{"formula": "an O vacancy with added 2 H near the interface of amorphous SiO2 on amorphous InGaZnO4 (model 2)", "case": "0.5 Å into the amorphous InGaZnO4 from interface 2", "xc": "DFT-r2SCAN", "remark": "one site in one model; the passivant doesn't stay bonded at the defect; this method missed its lab check", "O-H bond distance, charge state +4 [Å]": 0.996, "harmonic O-H stretching-mode wavenumber (q = +4) [cm^-1]": 3127, "anharmonic ν̃(O–H) stretch, charge state +4 [cm^-1]": 2778, "harmonic O–²H stretching frequency, charge state +4 [cm^-1]": 2277, "O-D local vibrational mode (LVM) frequency with anharmonic correction, charge state +4 [cm^-1]": 2095}
{"formula": "V_O + 2 H near the a-Al2O3/a-InGaZnO4 interface", "case": "z = 2.5 Å into amorphous InGaZnO4, with z = 0 at interface 2", "xc": "DFT-r2SCAN", "remark": "one site in one model; the passivant doesn't stay bonded at the defect; this method missed its lab check", "O-H bond distance, charge state +4 [Å]": 0.971, "harmonic O-H stretching-mode wavenumber (q = +4) [cm^-1]": 3655, "anharmonic ν̃(O–H) stretch, charge state +4 [cm^-1]": 3463, "harmonic O–²H stretching frequency, charge state +4 [cm^-1]": 2661, "O-D local vibrational mode (LVM) frequency with anharmonic correction, charge state +4 [cm^-1]": 2559}
{"formula": "substitutional titanium (Ti_Ga) with additional hydrogen near the a-Al2O3/a-InGa3Zn2O8 heterointerface", "case": "z = 2.2 Å into amorphous InGa3Zn2O8, with z = 0 at interface 1", "xc": "DFT-r2SCAN", "remark": "one site in one model; this method missed its lab check", "O-H bond distance, charge state +2 [Å]": 0.993, "harmonic O-H stretching-mode wavenumber (q = +2) [cm^-1]": 3212, "anharmonic ν̃(O–H) stretch, charge state +2 [cm^-1]": 2904, "harmonic O–²H stretching frequency, charge state +2 [cm^-1]": 2338, "O-D local vibrational mode (LVM) frequency with anharmonic correction, charge state +2 [cm^-1]": 2176}
{"formula": "V_O + 2 H near the a-HfO2/a-InGaZn4O7 interface", "case": "z = 1.8 Å into amorphous HfO2, with z = 0 at interface 1", "xc": "DFT-r2SCAN", "remark": "one site in one model; the passivant doesn't stay bonded at the defect; this method missed its lab check", "O-H bond distance, charge state +4 [Å]": 1.000, "harmonic O-H stretching-mode wavenumber (q = +4) [cm^-1]": 3087, "harmonic O–²H stretching frequency, charge state +4 [cm^-1]": 2248}
{"formula": "an O dangling bond (backed by two Hf) with added H near the interface of amorphous HfO2 on monolayer WSe2", "case": "1.5 Å into the amorphous HfO2 from interface 1", "xc": "r2SCAN+rVV10", "remark": "one site in one model; this method missed its lab check", "O-H bond distance, charge state 0 [Å]": 0.969, "harmonic O-H stretching-mode wavenumber (q = 0) [cm^-1]": 3609, "anharmonic ν̃(O–H) stretch, charge state 0 [cm^-1]": 3370, "harmonic O–²H stretching frequency, charge state 0 [cm^-1]": 2628, "O-D local vibrational mode (LVM) frequency with anharmonic correction, charge state 0 [cm^-1]": 2501}
{"formula": "amorphous Al2O3/bixbyite In2O3(001) heterostructure containing a near-interface Zn_In center with extra H", "case": "site in bixbyite In2O3, depth 3.9 Å, origin at interface 1", "xc": "DFT-r2SCAN", "remark": "one site in one model; this method missed its lab check", "O-H bond distance, charge state 0 [Å]": 0.972, "harmonic O-H stretching-mode wavenumber (q = 0) [cm^-1]": 3640, "anharmonic ν̃(O–H) stretch, charge state 0 [cm^-1]": 3456, "harmonic O–²H stretching frequency, charge state 0 [cm^-1]": 2650, "O-D local vibrational mode (LVM) frequency with anharmonic correction, charge state 0 [cm^-1]": 2552}
{"formula": "gaseous HO2⁻", "case": "singlet, anion of: hydroperoxyl radical", "xc": "ωB97X-D3(BJ)", "r(O–H) [Å]": 0.961, "distance between the O atoms [Å]": 1.487, "H-O-O angle [degrees]": 100}
{"formula": "Ga dangling bond (backed by three As) with added OH near the interface of Al2O3 on In0.5Ga0.5As(110)", "case": "interface 2: lower (110) face of In0.5Ga0.5As abutting Al2O3, 0.8 Å into In0.5Ga0.5As", "xc": "DFT-r2SCAN", "remark": "one site in one model; the passivant also bonds to other atoms; this method missed its lab check", "O-H bond distance, charge state 0 [Å]": 0.992, "harmonic O-H stretching-mode wavenumber (q = 0) [cm^-1]": 3217, "anharmonic ν̃(O–H) stretch, charge state 0 [cm^-1]": 2887, "harmonic O–²H stretching frequency, charge state 0 [cm^-1]": 2342, "O-D local vibrational mode (LVM) frequency with anharmonic correction, charge state 0 [cm^-1]": 2170}
{"formula": "Si dangling bond (backed by three O) with added OH near the interface of SiO2 on Si0.75Ge0.25(110) strained to Si", "case": "z = 4.3 Å into amorphous SiO2, with z = 0 at interface 2", "xc": "DFT-r2SCAN", "remark": "one site in one model; this method missed its lab check", "O-H bond distance, charge state 0 [Å]": 0.969, "harmonic O-H stretching-mode wavenumber (q = 0) [cm^-1]": 3629, "anharmonic ν̃(O–H) stretch, charge state 0 [cm^-1]": 3388, "harmonic O–²H stretching frequency, charge state 0 [cm^-1]": 2642, "O-D local vibrational mode (LVM) frequency with anharmonic correction, charge state 0 [cm^-1]": 2514}
{"formula": "Ga dangling bond (backed by three N) with added H near the interface of SiO2 on GaN(1-100)", "case": "0.6 Å deep in GaN, measured from interface 1", "xc": "DFT-r2SCAN", "remark": "one site in one model; the passivant doesn't stay bonded at the defect; the defect moves or rebonds away from this site; this method missed its lab check", "O-H bond distance, charge state +2 [Å]": 0.977, "harmonic O-H stretching-mode wavenumber (q = +2) [cm^-1]": 3588, "anharmonic ν̃(O–H) stretch, charge state +2 [cm^-1]": 3402, "harmonic O–²H stretching frequency, charge state +2 [cm^-1]": 2612, "O-D local vibrational mode (LVM) frequency with anharmonic correction, charge state +2 [cm^-1]": 2513}
{"formula": "gaseous Hdmamp⁺", "case": "doublet, cation of: 1-dimethylamino-2-methyl-2-propanol", "xc": "ωB97X-D3(BJ)", "r(O–H) [Å]": 0.966}
{"formula": "V_O + 2 H near the a-Al2O3/a-In3GaZn2O8 interface", "case": "z = 5.2 Å into amorphous Al2O3, with z = 0 at interface 1", "xc": "DFT-r2SCAN", "remark": "one site in one model; the passivant doesn't stay bonded at the defect; this method missed its lab check", "O-H bond distance, charge state +4 [Å]": 0.974, "harmonic O-H stretching-mode wavenumber (q = +4) [cm^-1]": 3596, "anharmonic ν̃(O–H) stretch, charge state +4 [cm^-1]": 3401, "harmonic O–²H stretching frequency, charge state +4 [cm^-1]": 2618, "O-D local vibrational mode (LVM) frequency with anharmonic correction, charge state +4 [cm^-1]": 2514}
{"formula": "an O vacancy with added 2 H near the interface of amorphous HfO2 on amorphous In3GaZn2O8", "case": "2.9 Å into the amorphous In3GaZn2O8 from interface 1", "xc": "DFT-r2SCAN", "remark": "one site in one model; the passivant doesn't stay bonded at the defect; this method missed its lab check", "O-H bond distance, charge state +4 [Å]": 0.994, "harmonic O-H stretching-mode wavenumber (q = +4) [cm^-1]": 3190, "anharmonic ν̃(O–H) stretch, charge state +4 [cm^-1]": 2838, "harmonic O–²H stretching frequency, charge state +4 [cm^-1]": 2322, "O-D local vibrational mode (LVM) frequency with anharmonic correction, charge state +4 [cm^-1]": 2140}
{"formula": "V_O with SH added, near the amorphous HfO2/amorphous In2O3 interface", "case": "z = 0.6 Å into amorphous In2O3, with z = 0 at interface 1", "xc": "DFT-r2SCAN", "remark": "one site in one model; the passivant doesn't stay bonded at the defect; this method missed its lab check", "O-H bond distance, charge state +3 [Å]": 0.973, "harmonic O-H stretching-mode wavenumber (q = +3) [cm^-1]": 3630, "anharmonic ν̃(O–H) stretch, charge state +3 [cm^-1]": 3446, "harmonic O–²H stretching frequency, charge state +3 [cm^-1]": 2642, "O-D local vibrational mode (LVM) frequency with anharmonic correction, charge state +3 [cm^-1]": 2545}
{"formula": "substitutional hafnium (Hf_Ga) with additional hydrogen near the a-HfO2/a-InGaZnO4 heterointerface", "case": "z = 2.9 Å into amorphous InGaZnO4, with z = 0 at interface 1", "xc": "DFT-r2SCAN", "remark": "one site in one model; this method missed its lab check", "O-H bond distance, charge state +2 [Å]": 1.009, "harmonic O-H stretching-mode wavenumber (q = +2) [cm^-1]": 2837, "anharmonic ν̃(O–H) stretch, charge state +2 [cm^-1]": 2350, "harmonic O–²H stretching frequency, charge state +2 [cm^-1]": 2066, "O-D local vibrational mode (LVM) frequency with anharmonic correction, charge state +2 [cm^-1]": 1817}
{"formula": "V_O + 2 H near the a-HfO2/a-InGa3Zn2O8 interface", "case": "z = 5.8 Å into amorphous HfO2, with z = 0 at interface 1", "xc": "DFT-r2SCAN", "remark": "one site in one model; the passivant doesn't stay bonded at the defect; this method missed its lab check", "O-H bond distance, charge state +4 [Å]": 0.972, "harmonic O-H stretching-mode wavenumber (q = +4) [cm^-1]": 3655, "anharmonic ν̃(O–H) stretch, charge state +4 [cm^-1]": 3476, "harmonic O–²H stretching frequency, charge state +4 [cm^-1]": 2661, "O-D local vibrational mode (LVM) frequency with anharmonic correction, charge state +4 [cm^-1]": 2565}
{"formula": "a regular C-C bond with added H near the interface of SiO2 on the polar faces of 4H-SiC (model 4)", "case": "1.1 Å into the 4H-SiC from interface 1, the Si face, (0001), of 4H-SiC against SiO2", "xc": "DFT-r2SCAN", "remark": "one site in one model; the passivant doesn't stay bonded at the defect; this method missed its lab check", "O-H bond distance, charge state +1 [Å]": 1.008, "harmonic O-H stretching-mode wavenumber (q = +1) [cm^-1]": 2914, "anharmonic ν̃(O–H) stretch, charge state +1 [cm^-1]": 2494, "harmonic O–²H stretching frequency, charge state +1 [cm^-1]": 2121, "O-D local vibrational mode (LVM) frequency with anharmonic correction, charge state +1 [cm^-1]": 1905}
{"formula": "Si dangling bond (backed by three Si) with added OH near the interface of Al2O3 on Si(001)", "case": "0.9 Å deep in Si, interface 1, top Al2O3/Si(001) interface", "xc": "DFT-r2SCAN", "remark": "one site in one model; the passivant also bonds to other atoms; this method missed its lab check", "O-H bond distance, charge state 0 [Å]": 0.991, "harmonic O-H stretching-mode wavenumber (q = 0) [cm^-1]": 3188, "anharmonic ν̃(O–H) stretch, charge state 0 [cm^-1]": 2830, "harmonic O–²H stretching frequency, charge state 0 [cm^-1]": 2321, "O-D local vibrational mode (LVM) frequency with anharmonic correction, charge state 0 [cm^-1]": 2135}
{"formula": "gaseous Hdmae⁺", "case": "doublet, cation of: 2-dimethylaminoethanol", "xc": "ωB97X-D3(BJ)", "r(O–H) [Å]": 0.965}